DFT results

With r2SCAN meta-GGA, we obtain for Ca4MgAg (space group P4/mmm) a density of states within about 0.2 eV of the Fermi energy of 0.906 states/eV per atom, an unscreened plasma energy averaged over polarisation directions of 4.543 eV, an intraband plasma energy for polarisation parallel to the basal plane of 4.637 eV, a ħω_p,c of 4.348 eV, a product of resistivity and electron mean free path, averaged over directions of 14.61 10⁻¹⁶ Ω m² and a bulk resistivity × MFP, basal plane of 13.86 10⁻¹⁶ Ω m².
Calculations on MgWRh2 (space group Cmmm) with r2SCAN meta-GGA yield a unit cell dimension a of 4.058 angstrom, a b of 4.060 angstrom, a lattice constant c of 7.166 angstrom, a crystal density of 11.65 g/cm^3, an average nearest-neighbor distance ⟨d_NN⟩ of 2.695 angstrom and a mean bond length at the W site for 12-fold coordination of 2.746 angstrom.
With optB88-vdW, we obtain for BaSr3O4 (space group Pm-3m) (-2% biaxial strain in the (001) plane) a V/N of 18.0 Å3/atom.
Calculations on ScRhPd2 (space group P4/mmm) with DFT-LDA yield a V/N of 14.7 Å3/atom.
With BEEF-vdW, we obtain for TiSe (space group Pnma) a density of states within about 0.4 eV of the Fermi energy of 0.665 states/eV per atom.
With DFT (PBEsol), we obtain for cubic MgTi2O4 (+3% biaxial strain in (110), no Poisson relaxation) a lowest optical phonon frequency at Γ (imaginary shown as negative) of 178.1 1/cm.
With DFT-LDA, we obtain for Co2NbSi2 (space group I4/mmm) a density of states within about 0.2 eV of the Fermi energy of 0.493 states/eV per atom.
Calculations on Ga2Al2N3As (space group P3m1) (under an applied pressure of 10 GPa) with r2SCAN meta-GGA yield a unit cell dimension a of 3.233 angstrom, a lattice constant c of 10.99 angstrom, a crystal density of 5.183 g/cm^3, an average nearest-neighbor distance ⟨d_NN⟩ of 1.960 angstrom, a shortest center-to-vertex distance in the Al coordination polyhedron of 1.878 angstrom and a maximum distance from Al to its first-shell neighbors of 1.928 angstrom.